Simulation summary

trigonal Co2 Mo1 Rh1(11-20) surface in P3m1, trigonal, 8.0 Å film by HSE06 (remark: doubtful: it includes the strain energy of another functional's geometry) → surface energy γ 2.29 J m-2
tetragonal As1 Cd1 K1(100) surface in P4/nmm, tetragonal, 9.0 Å film by PBEsol → surface energy γ 0.44 J m-2
TiIrO4 in I41md, (110) surface, 9.3 Å film by r2SCAN+rVV10 (remark: doubtful: it includes the strain energy of another functional's geometry) → surface energy γ 1.85 J m-2
hexagonal Ag1 Ba1 Si1(11-20) surface in P6<sub>3</sub>/mmc, hexagonal, 10.9 Å film by r2SCAN → surface energy γ 0.79 J m-2
SrBe2PAs in I4mm, (100) surface, 7.4 Å film by HSE03 (remark: doubtful: it includes the strain energy of another functional's geometry) → surface energy γ 0.65 J m-2
orthorhombic FeTi<sub>2</sub>O<sub>5</sub> (iron dititanate) in Cmcm, orthorhombic, (001) face, 5.0 Å film by HSE06 → surface energy γ 1.24 J m-2
orthorhombic Al2 Ni1 Sc1(001) surface in Cmcm, orthorhombic, 13.3 Å film by SevenNet-0 (machine-learned potential) → surface energy γ 1.52 J m-2
orthorhombic Ba1 Bi3 Pt1(010) surface in Pmn2<sub>1</sub>, orthorhombic, 6.5 Å film by vdW-DF3-opt2 (remark: doubtful: it includes the strain energy of another functional's geometry) → surface energy γ 0.42 J m-2